Simulation summary

Ge substituting for Si at the interstitial-type Frank partial in silicon [Fd-3m] (Burgers vector 1/3⟨111⟩, line along ⟨110⟩, fault plane (111), core structure: 5/7 ring, with every atom fourfold, one defect per 15.4 Å of line) was studied in HSE06 on r²SCAN geometries (remark: the same calculation in r2SCAN missed its lab check), where its E$_{b}$ to the dislocation (q = 0, E$_{b}$ > 0 attractive) equals 0.14 eV.